First-principles data

Crystal & Case & Functional & Remark & Lower end of the Al–Al bond-length range [Å] & Largest bond length d(Al–Al) [Å] & Aluminum–oxygen bond distance to the adsorbate [Å] \\
\hline
pristine Al(111) & surface Al atom (bonded to 9 Al, and to O of the adsorbate; level with the adsorbate-free surface's top heavy atom; one of 4 alike) beside reacted O2 (split into 2 × O (on Al)), coverage = 0.91/nm2 & r2SCAN+rVV10 & other products may be lower & 2.75 & 3.00 & 1.84 \\